Simulation summary

1. stepped Si(001)-(2×1) with rebonded SB steps, H-terminated except at the reaction site, reaction SiH3CH3(g) → SiH2CH3* + H* (dissociative adsorption) at two neighbouring rebonded atoms at a step's foot (bare Ge and bare Ge), cell cross-section 4.73 nm² parallel to the surface: r2SCAN+rVV10 (remark: not checked against measurements) E_ads of the unreacted molecule (negative = bound) -0.45 eV, reaction energy relative to the separated reactants -2.03 eV